First-principles data

Calculations on the reaction O-H* + SiMe3(OMe) + MeNH2 → O-SiMe3* + MeOH + MeNH2 (first ligand exchange) on SiO<sub>2</sub>(101) surface (α-cristobalite) bearing 4.9 OH/nm² as single silanols (periodic surface cell, 1.63 nm²) with RPBE//r²SCAN+rVV10 (remark: r2SCAN+rVV10 missed its lab check on barriers; the saddle may be that of another motion) yield an E<sub>a</sub> from the adsorbed state of 1.56 eV, a TS energy vs. separated reactants of 1.23 eV, a reverse activation energy from the adsorbed products of 1.40 eV and an energetic span of the reaction path, desorption included (largest rise from any state to a later one) of 1.56 eV.
Calculations on the reaction CH3* + H* → CH4(g) (recombinative desorption) at two bonded surface atoms (Si-CH3 and Si-H) on otherwise H-covered Si(110) (1.25 nm² cell) with HSE06-D3(BJ)//r²SCAN+rVV10 (remark: r2SCAN+rVV10 missed its lab check on barriers) yield an E<sub>act</sub>, measured from the start of the reaction coordinate of 3.00 eV and a reverse activation energy from the adsorbed products of 1.22 eV.